Relaxed structures from a DFT study of interstitial Cu at the Cd core of the 30° Shockley partial in CdTe (F-43m)

They can include metastable forms and reference structures, such as a clean host or a free molecule. Learned potentials proposed many of the starting structures, and made any amorphous part.

The defect in the perfect supercell (Cd288CuTe288, charge +1), relaxed in r2SCAN:
577
Lattice="24.0947 -22.7167 0 24.0947 22.7167 0 0 0 18.5481" pbc="T T T"
Cd 24.097 -22.709 -0.001
Te 24.093 -19.872 -0.001
Cd 26.771 -18.927 -0.001
Te 18.741 -16.085 -0.001
Te 26.769 -16.089 0
Cd 21.417 -15.138 -0.001
Cd 29.444 -15.145 0
Te 21.416 -12.3 0
Te 29.444 -12.306 0.003
Cd 16.064 -11.354 -0.001
Cd 24.092 -11.354 0.001
Cd 32.117 -11.359 0.006
Te 16.061 -8.515 -0.002
Te 24.094 -8.515 0.003
Te 32.122 -8.521 0.013
Cd 18.738 -7.569 0
Cd 26.77 -7.572 0.007
Cd 34.792 -7.568 0.024
Te 18.737 -4.728 -0.001
Te 26.772 -4.733 0.005
Te 34.802 -4.732 0.017
Te 42.836 -4.726 0.006
Cd 13.382 -3.788 -0.001
Cd 21.414 -3.785 0
Cd 29.448 -3.788 0.011
Cd 37.473 -3.776 0.022
Te 5.352 -0.946 -0.001
Te 13.381 -0.947 -0.001
Te 29.452 -0.95 0.006
Te 37.481 -0.941 0.011
Te 45.513 -0.939 0
Cd 8.029 -0.001 -0.001
Cd 16.059 -0.006 0
Cd 24.094 -0.005 0
Cd 32.128 -0.002 0.01
Cd 40.156 0.011 0.004
Te 8.027 2.838 0
Te 16.061 2.837 -0.001
Te 32.131 2.837 0.003
Te 40.159 2.846 0.001
Cd 10.703 3.781 0
Cd 26.776 3.78 -0.001
Cd 34.807 3.786 0.005
Cd 42.836 3.794 -0.001
Te 10.702 6.623 0.001
Te 34.808 6.625 0
Cd 13.374 7.566 0.005
Cd 37.483 7.576 -0.001
Te 13.381 10.408 0.009
Te 21.423 10.408 -0.001
Cd 16.05 11.359 0.009
Te 16.064 14.198 0.019
Cd 18.736 15.157 0.005
Cd 21.419 18.944 0.003
Cd 22.756 -18.923 2.317
Te 22.755 -16.085 2.318
Te 30.782 -16.092 2.319
Cd 17.403 -15.139 2.317
Cd 25.431 -15.14 2.318
Te 17.401 -12.3 2.317
Te 25.43 -12.301 2.32
Te 33.459 -12.307 2.323
Cd 12.05 -11.356 2.316
Cd 20.078 -11.353 2.318
Cd 28.105 -11.357 2.321
Cd 36.129 -11.359 2.322
Te 12.044 -8.517 2.315
Te 20.076 -8.514 2.319
Te 28.111 -8.518 2.326
Te 36.142 -8.52 2.339
Cd 14.722 -7.571 2.317
Cd 22.753 -7.57 2.32
Cd 30.786 -7.573 2.334
Cd 38.81 -7.566 2.329
Te 6.692 -4.733 2.316
Te 14.72 -4.731 2.318
Te 22.752 -4.73 2.319
Te 30.789 -4.734 2.33
Te 38.821 -4.731 2.337
Cd 9.37 -3.787 2.317
Cd 17.398 -3.788 2.319
Cd 25.43 -3.788 2.322
Cd 33.463 -3.786 2.337
Cd 41.493 -3.773 2.32
Te 1.338 -0.943 2.317
Te 9.366 -0.947 2.317
Te 17.399 -0.947 2.318
Te 25.433 -0.949 2.319
Te 33.467 -0.949 2.329
Te 41.497 -0.939 2.321
Cd 4.017 0.003 2.317
Cd 12.043 -0.004 2.318
Cd 20.077 -0.007 2.316
Cd 28.11 -0.004 2.322
Cd 36.142 0.001 2.332
Cd 44.174 0.012 2.317
Te 4.013 2.841 2.318
Te 12.043 2.837 2.318
Te 20.08 2.836 2.311
Te 28.115 2.835 2.317
Te 36.145 2.838 2.324
Te 44.174 2.847 2.318
Cd 6.689 3.785 2.318
Cd 14.719 3.776 2.317
Cd 22.758 3.778 2.315
Cd 30.791 3.784 2.32
Cd 38.819 3.792 2.32
Te 14.723 6.619 2.316
Te 22.761 6.621 2.311
Te 30.794 6.623 2.315
Te 38.821 6.63 2.318
Cd 9.361 7.569 2.318
Cd 17.399 7.559 2.306
Cd 25.441 7.566 2.312
Cd 33.471 7.573 2.317
Te 17.408 10.401 2.31
Te 25.439 10.408 2.309
Te 33.468 10.412 2.314
Cd 20.083 11.356 2.315
Cd 28.119 11.357 2.312
Te 20.091 14.195 2.307
Te 28.114 14.196 2.308
Cd 30.793 15.145 2.313
Cd 22.768 15.152 2.303
Te 22.76 17.987 2.315
Cd 25.44 18.938 2.315
Cd 24.098 -22.708 4.634
Te 24.093 -19.872 4.636
Cd 26.771 -18.927 4.636
Te 18.74 -16.086 4.636
Te 26.768 -16.088 4.637
Cd 21.417 -15.138 4.637
Cd 29.444 -15.144 4.637
Te 13.386 -12.302 4.636
Te 21.416 -12.3 4.637
Te 29.445 -12.304 4.64
Cd 16.063 -11.354 4.636
Cd 24.092 -11.354 4.638
Cd 32.117 -11.359 4.639
Te 16.06 -8.515 4.636
Te 24.092 -8.515 4.639
Cd 10.71 -7.571 4.635
Cd 18.737 -7.57 4.638
Cd 26.768 -7.572 4.642
Te 10.705 -4.732 4.636
Te 18.736 -4.729 4.638
Te 26.769 -4.732 4.641
Te 42.841 -4.724 4.635
Cd 5.358 -3.784 4.634
Cd 13.383 -3.788 4.637
Cd 21.413 -3.787 4.638
Cd 29.444 -3.786 4.644
Te 5.352 -0.946 4.636
Te 13.382 -0.947 4.637
Te 21.415 -0.946 4.636
Te 29.449 -0.948 4.641
Te 45.513 -0.937 4.635
Cd 8.03 -0.001 4.636
Cd 16.059 -0.007 4.636
Cd 24.094 -0.007 4.637
Cd 32.124 0.001 4.644
Cd 40.156 0.009 4.637
Te 8.027 2.838 4.637
Te 16.061 2.836 4.635
Te 24.098 2.835 4.632
Te 32.129 2.839 4.639
Te 40.158 2.844 4.638
Cd 10.703 3.78 4.635
Cd 18.74 3.771 4.629
Cd 26.777 3.778 4.635
Cd 34.805 3.788 4.64
Cd 42.835 3.794 4.636
Te 10.701 6.621 4.636
Te 18.747 6.616 4.619
Te 26.781 6.619 4.627
Te 34.806 6.626 4.636
Cd 13.374 7.559 4.628
Cd 21.424 7.562 4.628
Cd 29.459 7.569 4.632
Cd 37.483 7.576 4.636
Te 13.38 10.403 4.638
Te 21.426 10.405 4.629
Te 29.456 10.409 4.628
Cd 16.052 11.335 4.614
Cd 24.107 11.355 4.626
Cd 32.134 11.359 4.633
Te 16.093 14.177 4.628
Te 24.106 14.195 4.617
Te 32.126 14.198 4.633
Cd 26.786 15.148 4.626
Cd 18.759 15.163 4.611
Te 26.774 17.985 4.633
Cd 21.425 18.946 4.627
Te 32.133 -8.52 4.652
Cd 34.806 -7.573 4.661
Te 34.808 -4.737 4.656
Cd 37.482 -3.789 4.658
Te 37.485 -0.953 4.65
Cd 38.805 -7.562 6.872
Cd 41.5 -3.768 6.943
Te 14.718 6.619 6.949
Te 22.77 6.615 6.94
Cd 17.391 7.546 6.922
Cd 25.451 7.559 6.946
Te 17.416 10.395 6.928
Te 25.448 10.401 6.938
Cd 12.033 11.347 6.946
Cd 20.092 11.351 6.939
Cd 28.127 11.355 6.947
Te 20.098 14.192 6.927
Te 28.113 14.195 6.947
Cd 22.776 15.161 6.921
Te 22.759 17.991 6.947
Cd 25.443 18.939 6.949
Cd 22.756 -18.924 6.955
Te 22.754 -16.087 6.955
Te 30.782 -16.092 6.956
Cd 17.402 -15.139 6.955
Cd 25.431 -15.141 6.956
Te 17.401 -12.301 6.955
Te 25.431 -12.302 6.957
Te 33.457 -12.308 6.959
Cd 12.05 -11.355 6.954
Cd 20.077 -11.354 6.956
Cd 28.106 -11.357 6.958
Te 12.045 -8.516 6.954
Te 20.076 -8.514 6.956
Te 28.109 -8.518 6.96
Te 36.155 -8.528 6.988
Cd 14.723 -7.569 6.955
Cd 22.752 -7.57 6.958
Cd 30.782 -7.571 6.964
Te 6.688 -4.733 6.955
Te 14.721 -4.729 6.956
Te 22.752 -4.73 6.958
Te 30.784 -4.733 6.964
Te 38.831 -4.742 6.985
Cd 9.368 -3.787 6.955
Cd 17.398 -3.785 6.957
Cd 25.43 -3.788 6.959
Cd 33.455 -3.781 6.964
Te 1.338 -0.943 6.953
Te 9.365 -0.947 6.955
Te 17.398 -0.943 6.957
Te 25.433 -0.948 6.956
Te 33.464 -0.945 6.963
Te 41.496 -0.938 6.958
Cd 4.017 0.003 6.954
Cd 12.043 -0.005 6.955
Cd 20.077 -0.006 6.955
Cd 28.109 -0.003 6.959
Cd 36.139 0.003 6.962
Cd 44.175 0.011 6.953
Te 4.013 2.841 6.955
Te 12.042 2.838 6.955
Te 20.081 2.838 6.95
Te 28.114 2.837 6.954
Te 36.144 2.84 6.958
Te 44.173 2.846 6.955
Cd 6.689 3.785 6.955
Cd 14.719 3.773 6.951
Cd 22.762 3.771 6.951
Cd 30.79 3.785 6.957
Cd 38.819 3.791 6.956
Te 30.793 6.624 6.952
Te 38.82 6.629 6.955
Cd 9.361 7.567 6.954
Cd 33.47 7.573 6.954
Te 33.467 10.412 6.952
Cd 30.794 15.146 6.952
Te 18.762 6.627 9.236
Te 21.442 10.395 9.248
Cd 16.004 11.282 9.19
Te 24.102 14.176 9.233
Cd 18.788 15.221 9.193
Te 24.093 -19.874 9.274
Cd 26.771 -18.928 9.274
Te 18.74 -16.087 9.274
Te 26.769 -16.09 9.275
Cd 21.416 -15.139 9.274
Cd 29.445 -15.145 9.275
Te 13.387 -12.302 9.272
Te 21.415 -12.301 9.274
Te 29.446 -12.305 9.277
Cd 16.063 -11.354 9.273
Cd 24.091 -11.355 9.275
Cd 32.118 -11.359 9.278
Te 16.061 -8.514 9.274
Te 24.092 -8.516 9.276
Te 32.125 -8.52 9.283
Cd 10.709 -7.57 9.273
Cd 18.738 -7.568 9.275
Cd 26.768 -7.572 9.278
Cd 34.79 -7.56 9.294
Te 10.705 -4.73 9.274
Te 18.737 -4.728 9.275
Te 26.769 -4.732 9.278
Te 34.796 -4.728 9.286
Te 42.83 -4.699 9.282
Cd 5.352 -3.786 9.273
Cd 13.383 -3.783 9.274
Cd 21.414 -3.785 9.276
Cd 29.444 -3.786 9.282
Cd 37.464 -3.78 9.292
Te 5.348 -0.948 9.274
Te 13.383 -0.942 9.274
Te 21.416 -0.943 9.275
Te 29.449 -0.947 9.278
Te 37.481 -0.947 9.281
Te 45.511 -0.939 9.274
Cd 0.003 0.007 9.272
Cd 8.027 -0.003 9.274
Cd 16.06 0.002 9.275
Cd 24.095 -0.006 9.276
Cd 32.123 0.002 9.28
Cd 40.155 0.008 9.277
Te 8.026 2.837 9.274
Te 16.061 2.848 9.275
Te 24.099 2.836 9.272
Te 32.129 2.84 9.275
Te 40.158 2.843 9.275
Cd 10.702 3.778 9.273
Cd 18.742 3.772 9.268
Cd 26.778 3.778 9.274
Cd 34.805 3.788 9.276
Cd 42.834 3.792 9.274
Te 10.7 6.621 9.275
Te 26.781 6.62 9.268
Te 34.806 6.626 9.273
Cd 21.453 7.547 9.264
Cd 13.373 7.554 9.261
Cd 29.459 7.569 9.271
Cd 37.483 7.576 9.273
Te 13.351 10.402 9.286
Te 29.455 10.409 9.269
Cd 24.132 11.333 9.262
Cd 32.134 11.359 9.271
Te 16.077 14.184 9.332
Te 32.124 14.198 9.272
Cd 26.787 15.146 9.265
Te 26.764 17.982 9.273
Cd 21.428 18.947 9.259
Cu 17.925 12.881 10.7
Cd 22.85 15.155 11.549
Cd 22.755 -18.925 11.592
Te 22.754 -16.088 11.592
Te 30.783 -16.094 11.594
Cd 17.402 -15.139 11.592
Cd 25.43 -15.142 11.593
Te 17.401 -12.3 11.591
Te 25.43 -12.303 11.593
Te 33.456 -12.307 11.598
Cd 12.051 -11.355 11.591
Cd 20.078 -11.353 11.592
Cd 28.105 -11.358 11.595
Cd 36.121 -11.352 11.619
Te 12.046 -8.516 11.591
Te 20.077 -8.514 11.593
Te 28.108 -8.519 11.596
Te 36.131 -8.517 11.612
Cd 14.723 -7.568 11.592
Cd 22.753 -7.57 11.595
Cd 30.781 -7.571 11.602
Te 6.689 -4.732 11.59
Te 14.722 -4.727 11.592
Te 22.754 -4.73 11.595
Te 30.783 -4.733 11.601
Te 38.812 -4.724 11.61
Cd 9.368 -3.784 11.591
Cd 17.399 -3.782 11.593
Cd 25.431 -3.788 11.597
Cd 33.454 -3.78 11.607
Cd 41.483 -3.769 11.615
Te 1.329 -0.954 11.591
Te 9.369 -0.943 11.592
Te 17.399 -0.94 11.592
Te 25.434 -0.948 11.595
Te 33.464 -0.945 11.599
Te 41.494 -0.939 11.597
Cd 4.009 -0.004 11.592
Cd 12.046 0.005 11.592
Cd 20.077 0.001 11.593
Cd 28.112 -0.004 11.598
Cd 36.139 0.004 11.599
Cd 44.173 0.008 11.594
Te 4.01 2.835 11.592
Te 12.049 2.849 11.592
Te 20.079 2.847 11.591
Te 28.115 2.836 11.593
Te 36.144 2.841 11.594
Te 44.172 2.843 11.592
Cd 6.686 3.782 11.593
Cd 14.724 3.795 11.592
Cd 22.763 3.772 11.591
Cd 30.792 3.784 11.595
Cd 38.819 3.792 11.593
Te 22.769 6.619 11.591
Te 30.793 6.624 11.591
Te 38.82 6.629 11.591
Te 14.724 6.651 11.592
Cd 17.422 7.481 11.552
Cd 9.361 7.568 11.595
Cd 25.453 7.558 11.59
Cd 33.471 7.573 11.591
Te 25.446 10.402 11.588
Te 33.468 10.412 11.59
Te 17.394 10.46 11.606
Cd 20.182 11.282 11.597
Cd 28.127 11.356 11.588
Te 20.032 14.186 11.605
Te 28.105 14.195 11.588
Cd 30.788 15.146 11.59
Te 22.731 17.975 11.59
Cd 25.424 18.926 11.59
Cd 38.785 -7.548 11.655
Te 24.092 -19.876 13.91
Cd 26.769 -18.93 13.91
Te 18.74 -16.086 13.91
Te 26.768 -16.091 13.911
Cd 21.417 -15.139 13.911
Cd 29.443 -15.146 13.912
Te 13.387 -12.302 13.909
Te 21.416 -12.301 13.911
Te 29.443 -12.306 13.914
Cd 16.064 -11.353 13.91
Cd 24.092 -11.355 13.912
Cd 32.115 -11.359 13.919
Te 16.062 -8.514 13.91
Te 24.093 -8.516 13.913
Te 32.119 -8.52 13.922
Cd 10.708 -7.57 13.908
Cd 18.739 -7.568 13.911
Cd 26.769 -7.572 13.916
Cd 34.787 -7.564 13.934
Te 10.705 -4.73 13.909
Te 18.738 -4.727 13.911
Te 26.771 -4.733 13.916
Te 34.797 -4.729 13.925
Te 42.83 -4.723 13.922
Cd 5.35 -3.788 13.907
Cd 13.383 -3.783 13.91
Cd 21.415 -3.784 13.913
Cd 29.446 -3.787 13.921
Cd 37.466 -3.775 13.934
Te 5.349 -0.949 13.909
Te 13.384 -0.941 13.91
Te 21.417 -0.942 13.91
Te 29.451 -0.948 13.916
Te 37.479 -0.941 13.919
Te 45.51 -0.945 13.91
Cd 0 0.004 13.911
Cd 8.027 -0.002 13.91
Cd 16.06 0.004 13.909
Cd 24.096 -0.006 13.913
Cd 32.126 0.001 13.92
Cd 40.154 0.011 13.918
Te 8.028 2.838 13.91
Te 24.1 2.836 13.911
Te 32.13 2.839 13.913
Te 40.158 2.846 13.912
Te 16.062 2.85 13.909
Cd 10.703 3.782 13.912
Cd 18.737 3.794 13.905
Cd 26.779 3.778 13.912
Cd 34.806 3.788 13.913
Cd 42.835 3.793 13.911
Te 10.706 6.625 13.912
Te 18.741 6.65 13.906
Te 26.781 6.62 13.911
Te 34.807 6.626 13.91
Cd 13.377 7.569 13.927
Cd 21.436 7.554 13.908
Cd 29.46 7.568 13.91
Cd 37.483 7.576 13.91
Te 13.376 10.412 13.925
Te 21.432 10.402 13.94
Te 29.455 10.409 13.908
Cd 24.12 11.346 13.906
Cd 32.134 11.358 13.908
Te 24.073 14.188 13.903
Te 32.124 14.198 13.907
Cd 26.764 15.143 13.902
Te 26.762 17.98 13.907
Cd 21.417 18.939 13.925
Cd 16.029 11.383 13.966
Te 16.041 14.213 13.954
Cd 18.705 15.169 13.962
Cd 22.756 -18.925 16.229
Te 22.754 -16.087 16.229
Te 30.784 -16.092 16.229
Cd 17.403 -15.138 16.229
Cd 25.431 -15.142 16.229
Te 17.402 -12.3 16.228
Te 25.43 -12.303 16.23
Te 33.458 -12.307 16.235
Cd 12.051 -11.355 16.227
Cd 20.078 -11.353 16.229
Cd 28.105 -11.358 16.233
Cd 36.127 -11.357 16.249
Te 12.046 -8.516 16.226
Te 20.077 -8.514 16.23
Te 28.107 -8.519 16.235
Cd 14.723 -7.569 16.228
Cd 22.754 -7.57 16.232
Cd 30.781 -7.572 16.243
Te 6.687 -4.734 16.225
Te 14.721 -4.729 16.228
Te 22.755 -4.73 16.231
Te 30.786 -4.734 16.239
Te 38.814 -4.72 16.249
Cd 9.366 -3.787 16.227
Cd 17.398 -3.783 16.229
Cd 25.432 -3.788 16.235
Cd 33.459 -3.783 16.248
Cd 41.489 -3.771 16.246
Te 1.337 -0.943 16.228
Te 9.365 -0.947 16.228
Te 17.398 -0.941 16.227
Te 25.435 -0.948 16.232
Te 33.467 -0.946 16.238
Te 41.496 -0.938 16.234
Cd 4.016 0.003 16.229
Cd 12.042 -0.004 16.229
Cd 20.075 0.002 16.226
Cd 28.113 -0.005 16.235
Cd 36.141 0.005 16.24
Cd 44.174 0.009 16.23
Te 4.013 2.841 16.229
Te 12.042 2.838 16.23
Te 20.077 2.847 16.22
Te 28.116 2.835 16.231
Te 36.144 2.842 16.233
Te 44.173 2.844 16.228
Cd 6.69 3.785 16.229
Cd 14.718 3.776 16.232
Cd 22.76 3.776 16.228
Cd 30.793 3.783 16.233
Cd 38.82 3.793 16.231
Te 14.718 6.621 16.235
Te 22.763 6.62 16.229
Te 30.794 6.622 16.229
Te 38.821 6.63 16.229
Cd 9.363 7.57 16.232
Cd 17.387 7.567 16.235
Cd 25.444 7.565 16.227
Cd 33.471 7.572 16.229
Te 17.399 10.41 16.24
Te 25.441 10.407 16.227
Te 33.468 10.411 16.227
Cd 20.07 11.364 16.249
Cd 28.122 11.357 16.225
Te 20.079 14.2 16.236
Te 28.103 14.196 16.218
Cd 30.785 15.144 16.223
Cd 22.756 15.159 16.232
Te 22.758 17.99 16.233
Cd 25.441 18.938 16.23
Te 36.128 -8.518 16.25
Cd 38.788 -7.551 16.281
Te 13.387 -12.302 18.546
Cd 10.707 -7.572 18.544
Te 10.704 -4.732 18.545
Cd 5.358 -3.784 18.546
Te 21.415 -0.943 18.543
Te 24.097 2.836 18.546
Cd 18.738 3.777 18.543
Te 18.743 6.621 18.538
Te 26.778 6.621 18.544
Cd 21.421 7.565 18.544
Cd 29.457 7.569 18.545
Te 29.454 10.409 18.543
Cd 24.102 11.357 18.542
Cd 32.132 11.359 18.544
Te 24.099 14.197 18.535
Te 32.123 14.198 18.54
Cd 26.78 15.148 18.54
Te 26.773 17.985 18.546
